Calculated properties

Formula & Case & Method & Remark & Thermodynamic energy threshold E_thr at 0 K [eV] \\
\hline
the gas-phase dissociative ionization e⁻ + Ni(dmae)2 → Ni(dmae)⁺ + dmae + 2 e⁻ & dmae: 2-dimethylaminoethoxo & PBE0-D3(BJ)//ωB97X-D3(BJ) & not checked against measurements & 10.52 \\
the gas-phase dissociative ionization e⁻ + Co(EtCp)(OH) → Co(EtCp)⁺ + OH + 2 e⁻ & - & PBE0-D3(BJ)//ωB97X-D3(BJ) & not checked against measurements & 10.60 \\
gas-phase dissociative electron attachment e⁻ + ZrCpF2 → ZrCpF + F⁻ & - & CCSD(T)//ωB97X-D3(BJ) & not checked against measurements & 3.39 \\
gas-phase dissociative electron attachment e⁻ + Ti(NMe2)3(OSiH3) → Ti(NMe2)3 + SiH3O⁻ & - & ωB97M-V//ωB97X-D3(BJ) & not checked against measurements & 2.07 \\
the gas-phase dissociative ionization e⁻ + Te(NH2)(NHtBu) → Te(NHtBu)⁺ + NH2 + 2 e⁻ & - & B2GP-PLYP-D3(BJ)//ωB97X-D3(BJ) & not checked against measurements; a ground state's spin is unsure & 9.61 \\
gas-phase ion-pair formation e⁻ + Y(NH2)(OEt)2 → Y(OEt)2⁺ + NH2⁻ + e⁻ & - & B2GP-PLYP-D3(BJ)//ωB97X-D3(BJ) & not checked against measurements & 8.71 \\
gas-phase dissociative electron attachment e⁻ + Y(OH)(OEt)2 → Y(OEt)2 + OH⁻ & - & ωB97M-V//ωB97X-D3(BJ) & not checked against measurements & 3.61 \\
gas-phase dissociative ionization e⁻ + Se(NH2)(NHtBu) → Se(NH2)⁺ + NHtBu + 2 e⁻ & - & r2SCAN-D4//ωB97X-D3(BJ) & not checked against measurements & 10.58 \\
gas-phase dissociative electron attachment e⁻ + C2F5CH=CH2 → CH2CHCF2CF2⁻ (as loosely held pieces) + F & parent molecule: 3,3,4,4,4-pentafluoro-1-butene & CCSD(T)//ωB97X-D3(BJ) & not checked against measurements & 3.52 \\
gas-phase dissociative ionization e⁻ + Ti(MeCp)H3 → Ti(MeCp)H2⁺ (rearranged) + H + 2 e⁻ & - & B2GP-PLYP-D3(BJ)//ωB97X-D3(BJ) & not checked against measurements & 8.73 \\
gas-phase dissociative electron attachment e⁻ + La(NMe2)3 → La(NMe2)2⁻ + NMe2 & - & ωB97M-V//ωB97X-D3(BJ) & not checked against measurements & 2.87 \\
gas-phase dissociative electron attachment e⁻ + SbMe2(NEt2) → SbMe2⁻ + NEt2 & - & ωB97M-V//ωB97X-D3(BJ) & not checked against measurements & 1.34 \\
gas-phase dissociative electron attachment e⁻ + Ni(OH)(hfac) → Ni(hfac)⁻ + OH & hfac: hexafluoroacetylacetonato & r2SCAN-D4//ωB97X-D3(BJ) & not checked against measurements; the double hybrid and the other functionals disagree; a ground state's spin is unsure & 1.90 \\
the gas-phase dissociative electron attachment e⁻ + SbH(tBu)2 → Sb(tBu)2 + H⁻ & - & PBE0-D3(BJ)//ωB97X-D3(BJ) & not checked against measurements & 2.16 \\
gas-phase dissociative ionization e⁻ + HfCp(NH2)2 → Hf(NH2)2⁺ + Cp + 2 e⁻ & - & CCSD(T)//ωB97X-D3(BJ) & not checked against measurements & 10.67 \\
the gas-phase dissociative ionization e⁻ + GaCl2(hfac) → GaCl(hfac) + Cl⁺ + 2 e⁻ & hfac: hexafluoroacetylacetonato & r2SCAN-D4//ωB97X-D3(BJ) & not checked against measurements & 17.36 \\